## SrCaLa2Ru intermetallic in P4/mmm, no. 123
r²SCAN results
strontium electric field gradient (V_zz): -0.42 ×10²¹ V/m²
electric field gradient asymmetry η at the strontium nucleus: 0.00
magnitude of C_Q(Sr): 3.07 MHz
maximum strontium nuclear quadrupole resonance (NQR) frequency: 0.511 MHz
calcium electric field gradient (V_zz): -5.58 ×10²¹ V/m²
electric field gradient asymmetry η at the calcium nucleus: 0.00